When cubic Ir7Co in Fm-3m, #225 is calculated with r2SCAN, the bulk modulus is 350 GPa.